Simulation summary

double perovskite Sr2CuTeO6, temperature: 300 | HSE06 | four-phonon scattering rate normalized to the total rate for heat-carrying phonons at room temperature (BTE at the HSE06 level): 19.1 % | phonon MFP at 50% of cumulative κL at room temperature from the HSE06 Boltzmann transport equation: 6.3 nm
rhombohedral MnZrO3 (space group No. 161), temperature: 300 | HSE06 | four-phonon scattering rate normalized to the total rate for heat-carrying phonons at room temperature (BTE at the HSE06 level): 9.0 % | phonon MFP at 50% of cumulative κL at room temperature from the HSE06 Boltzmann transport equation: 45.7 nm
tetragonal Cu3InTe4 (space group No. 115), temperature: 300 | HSE06 | four-phonon scattering rate normalized to the total rate for heat-carrying phonons at room temperature (BTE at the HSE06 level): 19.7 % | phonon MFP at 50% of cumulative κL at room temperature from the HSE06 Boltzmann transport equation: 25.6 nm
tetragonal FeIrO4 (space group No. 109), temperature: 300 | HSE06 | four-phonon scattering rate normalized to the total rate for heat-carrying phonons at room temperature (BTE at the HSE06 level): 3.6 % | phonon MFP at 50% of cumulative κL at room temperature from the HSE06 Boltzmann transport equation: 69.0 nm